Calculated properties

With AM05, we obtain for a (010)-oriented ordered Sc<sub>0.4</sub>In<sub>0.4</sub>Al<sub>0.2</sub>N surface [Imm2] (t<sub>film</sub> = 9.1 Å) (remark: doubtful: it includes the strain energy of another functional's geometry) an E<sub>surf</sub> of 1.08 J m-2.
With SevenNet-l3i5 (machine-learned potential), we obtain for a (001) slab of ruthenarsenite (ruthenium arsenide) (t<sub>film</sub> = 6.3 Å) an E<sub>surf</sub> of 1.08 J m-2.